{"compound": "LaF3 (lanthanum fluoride)", "space_group": "P63/mmc", "method": "optB86b-vdW", "heat of formation [eV atom⁻¹]": -4.31, "experiment": "LaF3 (P-3c1): formation enthalpy = -1699 kJ/mol"}
{"compound": "Au2RbSbP2", "space_group": "C2/c", "method": "r2SCAN+rVV10", "heat of formation [eV atom⁻¹]": -0.27}
{"compound": "Ag2BaSiO4", "space_group": "I-42m", "method": "HSE", "heat of formation [eV atom⁻¹]": -1.89}
{"compound": "BaFe2S3", "space_group": "Cmcm", "method": "r2SCAN+rVV10", "heat of formation [eV atom⁻¹]": -1.24}
{"compound": "rhombohedral bismuth telluride", "space_group": "R-3m", "method": "vdW-DF-cx", "heat of formation [eV atom⁻¹]": -0.21, "experiment": "formation enthalpy = -79 kJ/mol, or -0.164 eV/atom (trigonal)"}
{"compound": "Cs2KSb", "space_group": "F-43m", "method": "r²SCAN", "heat of formation [eV atom⁻¹]": -0.54}
{"compound": "V3PS3", "space_group": "P63/m", "method": "r²SCAN", "heat of formation [eV atom⁻¹]": -1.11}
{"compound": "W3NbS8", "space_group": "Pmm2", "method": "r2SCAN+rVV10", "heat of formation [eV atom⁻¹]": -0.98}
{"compound": "TlCo3TeO8", "space_group": "R-3m", "method": "r2SCAN+rVV10", "heat of formation [eV atom⁻¹]": -1.18}
{"compound": "Cu2Cs2Cl5", "space_group": "P4/mmm", "method": "r2SCAN+rVV10", "heat of formation [eV atom⁻¹]": -1.47}
{"compound": "Mn3Se2S", "space_group": "Cmcm", "method": "r2SCAN+rVV10", "heat of formation [eV atom⁻¹]": -0.98}
{"compound": "Laves phase Cu3Mg2Si", "method": "r²SCAN", "heat of formation [eV atom⁻¹]": -0.24}
{"compound": "CaLiC2N", "space_group": "C2/m", "system": "spin-unpolarized", "method": "r²SCAN", "heat of formation [eV atom⁻¹]": -0.56}
{"compound": "Eu-124 (Cu4EuBa2O8)", "method": "r²SCAN", "heat of formation [eV atom⁻¹]": -1.79}
{"compound": "Ag2BaO4", "space_group": "Cmmm", "method": "r2SCAN+rVV10", "heat of formation [eV atom⁻¹]": -1.02}
{"compound": "CuAuSe2O6", "space_group": "P21/c", "method": "r²SCAN", "heat of formation [eV atom⁻¹]": -0.58}
{"compound": "TcNiLaBaO6", "space_group": "P1", "method": "r2SCAN+U", "heat of formation [eV atom⁻¹]": -2.50}
{"compound": "KCu2F7", "space_group": "Immm", "method": "r²SCAN", "heat of formation [eV atom⁻¹]": -1.98}
{"compound": "Re3S2I3Br2", "space_group": "P-1", "system": "spin-unpolarized", "method": "GGA-PBE", "heat of formation [eV atom⁻¹]": -0.41}
{"compound": "AuBrF", "space_group": "Ibam", "method": "r²SCAN", "heat of formation [eV atom⁻¹]": -0.60}
{"compound": "RbCaSb", "space_group": "P4/nmm", "method": "r2SCAN+rVV10", "heat of formation [eV atom⁻¹]": -0.99}
{"compound": "Mn2CdSrO6", "space_group": "C2221", "method": "r2SCAN+U", "heat of formation [eV atom⁻¹]": -2.07}
{"compound": "BPS3", "space_group": "R-3", "method": "r2SCANh", "heat of formation [eV atom⁻¹]": -0.41}
{"compound": "chalcopyrite zinc germanium arsenide", "method": "GGA-PBE", "heat of formation [eV atom⁻¹]": -0.17, "experiment": "formation enthalpy = -73.2 kJ/mol"}